DFT results

zinc-blende Ge0.5Si0.5, magnesium dopant on a silicon site (Mg_Si), ordered structure, neutral charge state, 2 unpaired electrons by DFT-r2SCAN (remark: rough, as its electronic state depends on the k-points) → distance from Mg to Ge (the nearest Ge) 2.50 Å, distance from Mg to Ge (the 2nd to 4th nearest Ge) 2.57 Å